compound	symmetry	method	result
CsSc2Se4	R-3m	r2SCAN+rVV10	magnetic moment 0.0 μB per atom
Mo3Sb(210) slab	Pm-3n	GGA-PBEsol	work function 4.4 eV
ordered SiTe1.25Se0.75	I-4	r²SCAN	shear modulus 2 GPa; Young's modulus 5 GPa
epsilon-Hf3N2	-	r²SCAN	shear modulus 152 GPa; Young's modulus 371 GPa